First-principles data

r²SCAN gives an O atom (bonded to 1 In and 2 Zn; to 1 In and 3 Zn without the defect; 3.75 Å from the defect) at an O vacancy holding one H (charge +1; as H on metal; the missing O was bonded to 1 Ga and 2 Zn; nearest metals Zn at 1.9 Å, Zn at 2.1 Å, Ga at 2.1 Å, Zn at 2.8 Å and In at 3.3 Å) in amorphous InGaZnO<sub>4</sub> (remark: not checked against measurements; a learned potential made the glass; includes a lasting rearrangement of the glass; without the cell's charged background, about 0.2 eV higher per unit of positive charge; with the core hole its sign may differ) an initial-state O 1s core-level shift (CLS) from the mean O binding energy in the defect-free film of -0.47 eV and an initial-state contribution to the O 1s binding energy shift, referenced to the same atom with no defect present of -0.67 eV. r²SCAN predicts that an O atom (bonded to 3 In and 1 Zn; 2.63 Å from the defect) at interstitial H (charge -1; as H on metal; nearest metals In at 1.8 Å, Zn at 1.9 Å, In at 2.5 Å, In at 2.8 Å and Zn at 2.8 Å) in non-crystalline In-Zn oxide of metal composition In:Zn = 1:1 (remark: not checked against measurements; a learned potential made the glass; usually not the lowest form at this charge; without the cell's charged background, about 0.2 eV higher per unit of positive charge; with the core hole its sign may differ) has an initial-state O 1s core-level shift (CLS) from the mean O binding energy in the defect-free film of -0.17 eV and an initial-state contribution to the O 1s binding energy shift, referenced to the same atom with no defect present of -0.12 eV. r²SCAN gives an O atom (bonded to 3 In; 3.78 Å from the defect) at an O vacancy (charge +2; the missing O was bonded to 3 In; nearest metals In at 2.4 Å, In at 2.6 Å, In at 2.9 Å, In at 2.9 Å and Zn at 3.2 Å) in amorphous phase of In-Ga-Zn-O with 10:1:1 cation stoichiometry (remark: not checked against measurements; a learned potential made the glass; without the cell's charged background, about 0.2 eV higher per unit of positive charge; with the core hole its sign may differ) an initial-state O 1s core-level shift (CLS) from the mean O binding energy in the defect-free film of -0.30 eV and an initial-state contribution to the O 1s binding energy shift, referenced to the same atom with no defect present of -0.18 eV. r²SCAN predicts that an O atom (bonded to 2 In and 2 Zn; 2.75 Å from the defect) at an O vacancy holding one H (charge +1; as H on metal; the missing O was bonded to 2 In and 1 Zn; nearest metals Zn at 1.8 Å, In at 2.1 Å, Zn at 2.7 Å, In at 2.7 Å and Zn at 2.9 Å) in non-crystalline In-Zn oxide of metal composition In:Zn = 1:3 (remark: not checked against measurements; a learned potential made the glass; includes a lasting rearrangement of the glass; without the cell's charged background, about 0.2 eV higher per unit of positive charge; with the core hole its sign may differ) has an initial-state O 1s core-level shift (CLS) from the mean O binding energy in the defect-free film of -0.12 eV and an initial-state contribution to the O 1s binding energy shift, referenced to the same atom with no defect present of -0.11 eV.